DFT results

Within HSE06, an O vacancy with added H near the interface of amorphous HfO2 on amorphous InGaZn4O7 (1.8 Å into the amorphous HfO2 from interface 1) (remark: one site in one model; shallow levels aren't counted; the passivant doesn't stay bonded at the defect) is found to have a charge state stable throughout the band gap of amorphous InGaZn4O7 of 3 e.